reaction Mo(N(CH3)2)4* → Mo(CH3NCH2)(N(CH3)2)3* + H* on Mo(110) precovered with 4.6 H per nm², A = 1.75 nm² / optB88-vdW//rev-vdW-DF2 (remark: the same calculation in rev-vdW-DF2 missed its lab check on clean surfaces' barriers) / activation energy (E_a) relative to the adsorbed reactant state 0.42 eV / transition-state energy relative to the gas-phase reactant -3.38 eV / transition-state destabilization relative to the clean surface, both energies referenced to the gas (positive = less stable) 0.15 eV
*AlH3F → *AlH3 + *F over Ru(0001) / optB88-vdW//rev-vdW-DF2 (remark: the same calculation in rev-vdW-DF2 missed its lab check) / activation energy (E_a) relative to the adsorbed reactant state 1.97 eV